Computed values

1. K2MgSiS4 (space group I-42m): MACE-MPA-0 (machine-learned potential) elastic constant C44 8.39 GPa, highest zone-centre vibration of the computed cell 475.5 cm⁻¹, Poisson's ratio (Hill average) 0.283, longitudinal speed of sound in a polycrystal 4.442 km/s, transverse speed of sound in a polycrystal 2.443 km/s, elastic Debye temperature 280.1 K
2. Lu2Ru3Pt (space group R-3m): SevenNet-0 (machine-learned potential) elastic constant C44 28.02 GPa, Poisson's ratio (Hill average) 0.427, longitudinal speed of sound in a polycrystal 4.202 km/s, transverse speed of sound in a polycrystal 1.496 km/s, elastic Debye temperature 194.3 K